Simulation summary

When an O atom (in Cl4MoO; bonded to Mo, and to Si of the surface) of reacted MoOCl4 (inserted into a surface Si-O bond) on dried a-SiO2 slab with a free OH coverage of 1.4 nm⁻² and strained Si exposed at the surface (coverage 0.69 per nm²) is calculated with HSE06 ΔSCF on r²SCAN+rVV10 geometries (remark: its lab check passed, but had no case like this; one small patch, and a learned potential made the glass; the surface is metastable, as it has a lower form; other products may be lower), the O 1s core ionization energy (relative to the vacuum level of the surface with no adsorbate, calibrated using one experimental peak) is 537.64 eV and the O 1s relative binding energy (substrate line set to zero) is -0.52 eV. When a surface O atom (bonded to 2 Al, and to Hf of the adsorbate; 0.1 Å above the adsorbate-free surface's top heavy atom) beside the adsorbed product of the step HfCl4 → HfCl3* + Cl* on bare, unpassivated (0001) surface of the α polymorph of Al2O3 (coverage 0.73 per nm²) is calculated with HSE06 ΔSCF on r²SCAN+rVV10 geometries (remark: its lab check passed, but had no case like this; the product may have lower forms), the O 1s core ionization energy (relative to the vacuum level of the surface with no adsorbate, calibrated using one experimental peak) is 535.24 eV and the O 1s relative binding energy (substrate line set to zero) is 0.01 eV. When a surface O atom (bonded to H and Hf, and to Hf of the adsorbate; donating an H bond to O; 0.3 Å above the adsorbate-free surface's top heavy atom) beside intact adsorbed Hf(OMe)4 on hydroxylated monoclinic HfO2(-111), with 2.3 terminal OH and 2.3 bridging OH per nm² (coverage 0.76 per nm²) is calculated with r²SCAN ΔSCF on r²SCAN+rVV10 geometries (remark: its lab check passed, but had no case like this; a bond of the surface opens), the O 1s core ionization energy (relative to the vacuum level of the surface with no adsorbate, calibrated using one experimental peak) is 536.55 eV, the O 1s relative binding energy (substrate line set to zero) is 1.35 eV, the O 1s CLS in the initial-state approximation, relative to the substrate peak is 0.31 eV and the screening component of the substrate-referenced oxygen 1s binding-energy shift is 1.04 eV.